First-principles data

Formula	Space group	Theory	Minimum first-shell distance around Ni [Å]	Longest center-to-vertex distance in the Ni coordination polyhedron [Å]
Ni₄PtCoFe₄	Pm	PBE	2.507	2.639
Ni₂Cl₃Br	C2/m	rev-vdW-DF2	2.386	2.510
RuCoNi	Cm	PBEsol	2.483	2.572
Ni4GeSi3	Pm	PBE	2.281	2.813